[HISS] Y2Ni4AlGe3 in P-4m2: near-Fermi-level density of states (DOS, window half-width ≈ 0.2 eV) = 0.414 states/eV per atom
[PBEsol+SOC] Al3AgNiCo in No. 139, I4/mmm order with 100% unlike pairs: calculated bandgap = 0.0 eV
[PET-OMat-S (machine-learned potential)] In2PdAg2Co in No. 156: stiffness matrix element C44 = 20.12 GPa, Voigt-Reuss-Hill Poisson ratio ν_VRH = 0.405, isotropic aggregate V_P = 3.562 km s⁻¹, polycrystalline transverse sound velocity = 1.427 km s⁻¹, elastic-constant Debye temperature T_D = 185.8 K
[r²SCAN] L12 Pd3V, +1% biaxial strain in the (001) plane (remark: doubtful: the run may have ended in a false, metastable or unconverged electronic or spin state): near-Fermi-level density of states (DOS, window half-width ≈ 0.2 eV) = 1.060 states/eV per atom, ⟨v_F⟩ = 2.382 10⁵ m/s, spin polarization P close to the Fermi level = 76.26 %, energy relative to the unstrained structure = -0.440 meV atom⁻¹, mean in-plane normal stress in the tension-positive convention = 1.639 GPa
[MS-PBEl] Al2Nb3 in No. 127, at 10 GPa: reflectivity at 589 nm = 52.44 %, refractive index n (λ = 589 nm) = 3.669, 589 nm extinction coefficient = 3.010, refractive index n (λ = 193 nm) = 1.516, 193 nm extinction coefficient = 1.748
[r²SCAN] In3GeN in No. 221, at 12 GPa: lattice constant a = 4.478 Å, volumetric mass density = 7.970 g/cc, avg. NN distance r_NN = 2.425 Å, mean bond length between the In site and its 2 nearest neighbours = 2.239 Å
[PBEsol] InSiO3 in No. 162: average electron effective mass = 0.31 mₑ
[r²SCAN+rVV10] Ga3PAs2 in No. 119: atomic volume = 22 A^3/atom
[RS-DDH] CO2 phase III: calculated bandgap = 11.6 eV
[r²SCAN] InPd2Pt3 in No. 70: near-Fermi-level density of states (DOS, window half-width ≈ 0.4 eV) = 0.797 states/eV per atom
[r²SCAN+rVV10] B2 InRh, +0.5% uniaxial strain along [111]: near-Fermi-level density of states (DOS, window half-width ≈ 0.2 eV) = 0.581 states/eV per atom, ⟨v_F⟩ = 3.904 10⁵ m/s, energy relative to the unstrained structure = 0.266 meV atom⁻¹, axial stress under uniaxial loading (tensile positive) = 1.066 GPa
[PBEsol+D3(BJ)] Pb5Ba3O8 in No. 107: hole effective mass (harmonic mean over directions) = 1.870 mₑ
[r²SCAN+rVV10] CuMgSb in No. 194: near-Fermi-level density of states (DOS, window half-width ≈ 0.2 eV) = 0.114 states/eV per atom
[PET-OMAD-S (machine-learned potential)] MgCu5S3Te3 in P3m1: Hill-averaged shear modulus G_H = 4.48 GPa, modulus of elasticity (Hill average) = 13.16 GPa, stiffness matrix element C11 = 73.59 GPa, stiffness matrix element C12 = 68.86 GPa, stiffness matrix element C13 = 55.12 GPa, stiffness matrix element C33 = 103.9 GPa
[r²SCAN] In2AgNi2 in No. 156: volumetric mass density = 8.922 g/cc, avg. NN distance r_NN = 2.578 Å, lattice constant a = 4.304 Å, cell parameter along the c axis = 5.278 Å, mean bond length between the Ag site and its 11 nearest neighbours = 2.844 Å
[PBEsol] Ni6FeMn in No. 123: atomic volume = 11 A^3/atom
[r²SCAN] CuNpPO in No. 129: magnetic moment per atom = 0.8 μB/atom
[r²SCAN+D3(BJ)] Ag2KPCl6 in No. 146: hole effective mass (harmonic mean over directions) = 1.393 mₑ
[GW (G0W0 from r²SCAN)] Li2Ba7Cd2P12O40 in P-1: calculated bandgap = 6.8 eV
[LDA] L12 PdCu3 in Pm-3m, -0.75% uniaxial strain along [110] (remark: doubtful: the k-mesh, or the interpolation on it, may be too coarse): near-Fermi-level density of states (DOS, window half-width ≈ 0.2 eV) = 0.388 states/eV per atom, ⟨v_F⟩ = 6.793 10⁵ m/s
[rSCAN] ZnCd4S5 in No. 119: strong-absorption edge at α = 10 × 10⁴ cm⁻¹ = 3.161 eV, reflectivity at 589 nm = 19.37 %, refractive index n (λ = 589 nm) = 2.537, refractive index n (λ = 193 nm) = 2.366, 193 nm extinction coefficient = 1.735
[HISS] MoTa2W6Nb3 in No. 71, at 1.5 GPa: near-Fermi-level density of states (DOS, window half-width ≈ 0.4 eV) = 0.537 states/eV per atom
[r²SCAN] antifluorite Mg2C (remark: doubtful): hole effective mass (harmonic mean over directions) = 0.382 mₑ
[r²SCAN] PtCu4Co2Mn in No. 42, on the lattice of MnCo2Ni4Pt: near-Fermi-level density of states (DOS, window half-width ≈ 0.2 eV) = 0.492 states/eV per atom, spin polarization P close to the Fermi level = -40.61 %, largest atomic spin magnetic moment = 3.777 Bohr magnetons